Computed values

Crystal, Space group, System, Method, Remark, Result, experiment
Be2HgZnTeSe3, Cm, -0.8% biaxial strain in the (001) plane, HSE06, -, calculated smallest direct gap 1.494 eV, -
ZnBi₂Se₄, R3m, -, vdW-DF3-opt2, -, calculated smallest direct gap 0.702 eV, -
GaBr2I, C2/m, -, vdW-DF, -, calculated smallest direct gap 1.564 eV, -
C₁₈H₁₅NO₂, P2₁, -, M08-SO, -, calculated smallest direct gap 7.259 eV, -
B4P3As, Amm2, on the lattice of B4P3Sb, PBEsol, -, calculated smallest direct gap 1.271 eV, -
Ag₂SnS₂Te, Cmc2₁, +1% [100] uniaxial strain, SCAN0, -, calculated smallest direct gap 1.988 eV, -
C₈H₈OS₂, P1̄, -, r2SCAN+D3(BJ)-ATM, doubtful: the cell may not be fully relaxed, calculated smallest direct gap 2.219 eV, -
Mg₃HgZn₄S₈, P3m1, -, HSE06, -, calculated smallest direct gap 2.221 eV; hole mass (harmonic mean over directions) 0.593 m_e, -
RbKAgAs, P21/m, -, HSE06, -, calculated smallest direct gap 1.785 eV; hole mass (harmonic mean over directions) 2.252 m_e, -
C₆H₁₄N₄O₄S₂, P1̄, under 0.5 GPa, rMS-RPBEl, -, calculated smallest direct gap 2.719 eV, -
LuI₃O₉, P2₁/c, -, LDA+U, -, calculated smallest direct gap 3.119 eV, -
YWN3, Pmc21, -, r²SCAN, -, calculated smallest direct gap 2.277 eV, -
ScZrTaO₆, P4₂nm, -, mBEEF, -, calculated smallest direct gap 3.859 eV, -
triclinic CaGe₂O₅, -, (001)-plane biaxial strain: -1.5%, PBEsol, -, calculated smallest direct gap 2.864 eV, -
CaInGaTe₄, I4̄, -, LDA, -, calculated smallest direct gap 0.767 eV, -
C₁₀H₈I₂N₂Pt, C2/c, -, HSE03, -, calculated smallest direct gap 2.306 eV, -
wurtzite cadmium monosulfide, P6₃mc, +1% [11̄00] uniaxial strain, HSE06, -, "calculated smallest direct gap 2.172 eV; hole mass (harmonic mean over directions) 0.498 m_e; energy relative to the unstrained cell 0.336 meV/atom; uniaxial stress, positive in tension 0.527 GPa", "unstrained CdS (P63mc): band gap 2.42 eV (bulk), hole mass 0.8 m_e (density-of-states)"
AlSc₆InN₈, C2/m, -, PBE0, -, calculated smallest direct gap 2.369 eV, -
CuAgP₂O₄, P1, cell parameters taken from CuAgAs₂O₄, GW (G0W0 from PBEsol), -, calculated smallest direct gap 4.252 eV, -
Hg3Zn2S5, R3m, -, r²SCAN, -, calculated smallest direct gap 0.353 eV, -
Na₂Pt₃O₄, Immm, -, PBEsol, -, calculated smallest direct gap 0.467 eV, -
magnesium boronitride (Mg₃BN₃), P4/mmm, +0.5% [001] uniaxial strain, HSE12s, -, calculated smallest direct gap 1.678 eV, -
In₃AlP₂Sb₂, P4̄m2, -, mBEEF, -, calculated smallest direct gap 0.466 eV, -
SrBa₃Ti₄O₁₂, Amm2, -, HSE06, -, calculated smallest direct gap 3.283 eV, -